Calculated properties

crystal	case	functional	remark	result
gas-phase reaction e + SiCl3(OAc) → SiCl2(OAc) + Cl⁺ + 2e	-	ωB97M-V//ωB97X-D3(BJ)	not checked against measurements	thermochemical threshold energy at 0 K 17.82 eV
amorphous InGaZnO4	In atom (bonded to 6 O; 3.92 Å from the defect) at an O vacancy holding one H (charge +1; as H on metal; the missing O was bonded to 1 In and 2 Ga; nearest metals Ga at 1.9 Å, Ga at 2.1 Å, In at 2.3 Å, Zn at 2.8 Å and Zn at 3.1 Å)	LAK on r²SCAN geometries	such values missed their lab check, which had only other elements; a learned potential made the glass; includes a lasting rearrangement of the glass; the sign means little, as η is near 1	quadrupole coupling C_Q of ¹¹⁵In -122 MHz
gas-phase dissociation 1,2,4,5-C6H2F4⁻ → C6H2F3 (SMILES Fc1[c]cc(F)c(F)c1) + F⁻	parent molecule: 1,2,4,5-tetrafluorobenzene	ωB97M-V//ωB97X-D3(BJ)	not checked against measurements; the ion is at best metastable	dissociation energy at 0 K 1.87 eV
amorphous In-Zn-O with In:Zn = 1:3	O atom (bonded to 2 In and 2 Zn; 3.81 Å from the defect) at an O vacancy (charge 0; the missing O was bonded to 2 In and 2 Zn; nearest metals Zn at 1.6 Å, In at 2.0 Å, Zn at 2.2 Å, In at 2.6 Å and Zn at 2.7 Å)	r2SCAN	not checked against measurements; a learned potential made the glass; it may ionize in a larger cell; with the core hole its sign may differ	initial-state O 1s binding-energy shift (relative to its element's mean in the defect-free film) -0.06 eV; initial-state O 1s binding-energy shift (relative to the same atom without the defect) 0.04 eV
amorphous WO3 slab with a surface OH density of 4.1 per nm², modeling the native oxide on tungsten	reaction Ru(PhEt)(Et-chd) → Ru(PhEt)* + Et-chd (Ru(PhEt)(Et-chd) = (1-ethyl-1,4-cyclohexadiene)(ethylbenzene)ruthenium), 1.46 nm² cell	optB88-vdW//r²SCAN+rVV10	not checked against measurements; its electronic state is in doubt; may be too low, as electrons probably enter the slab's coarsely sampled conduction band; one patch of a glass that a learned potential made	reaction energy (from the separated reactants to the separated products) -0.21 eV
interface of fcc Ir(111) with overlying CsCl-type IrAl(110)	listed from the bottom up, matched at 15:8 surface cells, strained by up to 1.9%, close-packed rows parallel	LAK + Landauer transport	the same calculation in r2SCAN missed its lab check on sharp joins of pure metals; an idealized interface	specific resistance 5.55 fΩ m²; mean electron reflection probability (incident from the lower Ir) 92.7 %; mean electron reflection probability (incident from the upper IrAl) 54.3 %; Landauer conductance per area 0.1326 ×10¹⁵ S/m²
tBuCOOH adsorbed on dried amorphous SiO2, with strained, exposed Si and 1.4 free OH per nm²	coverage 0.69 per nm², intact	r²SCAN+rVV10	one small patch, and a learned potential made the glass; the surface is metastable, as it has a lower form; at best metastable, as a reacted form is lower in r2SCAN+rVV10	net Bader charge on the adsorbate -0.03 e; vacuum level shift on adsorption -0.75 eV
inward diffusion of C at the Al/Sc-terminated Al3Sc(111) surface	1.1 C atoms/nm², from its most stable site on the surface to that up to 2.15 Å deep	BEEF-vdW + harmonic transition-state theory on rescaled rev-vdW-DF2 geometries and vibrations	not checked against measurements	log10 of the rate constant in s⁻¹ (200 °C) 4.4; log10 of the rate constant in s⁻¹ (300 °C) 5.9; log10 of the rate constant in s⁻¹ (400 °C) 7.0
two-atom system of uncharged F and Tl in free space	lowest electronic state found, relative to the separate atoms	scalar-relativistic Hartree-Fock	not checked against measurements	interaction energy (0.6 Å apart) 631.7 eV; interaction energy (0.7 Å apart) 369.1 eV; interaction energy (0.8 Å apart) 223.9 eV
interstitial O in amorphous In-Zn oxide (In:Zn = 2:1)	-	HSE06 (relaxed in HSE06)	a learned potential made the glass; not checked against measurements, and a related check on crystals missed	standard deviation over sites of the effective correlation energy U 0.32 eV
the aqueous cleavage of the Si-N bond of Si(NH2)3-N(CH3)SiH3 (a cluster model of SiCN) by HF with H3O⁺	3 further explicit waters, etchant at 1 mol/L, its parts already together, associative path	r²SCAN-D4/SMD//B3LYP-D4	this method missed its lab check	Gibbs energy of the third intermediate relative to the separated reactants (adduct, 25 °C) -153.7 kJ/mol; Gibbs energy of the fourth intermediate relative to the separated reactants (adduct, 25 °C) -128.6 kJ/mol; Gibbs energy of the fifth transition state relative to the separated reactants (H transfer, 25 °C) -127.7 kJ/mol; Gibbs energy of the fifth intermediate relative to the separated reactants (adduct, 25 °C) -129.9 kJ/mol; Gibbs energy of the sixth transition state relative to the separated reactants (Si-N breaks, 25 °C) -110.9 kJ/mol; Gibbs energy of the product complex relative to the separated reactants (25 °C) -208.8 kJ/mol
organosilicate glass (SiCOH) with two methyl groups to three Si (modelled as Si27C18O45H54)	one HCl molecule, at one cell's bottleneck, centred 1.64 Å from the nearest atom of the undisturbed glass, closest contact H to O 1.78 Å	PBE0-D3(BJ) on r²SCAN+rVV10 geometries	not checked against measurements; the glass is a bond-switching model; what the saddle joins is unconfirmed; one of the path's saddles is unconfirmed, so the barrier may be too low; a lower path may be missing; the top is approximate, as no saddle converged	barrier to permeation (highest point of the easiest path through the glass, relative to the free gas) 0.10 eV; barrier to diffusion (highest point of the easiest path through the glass, relative to the lowest site) 0.61 eV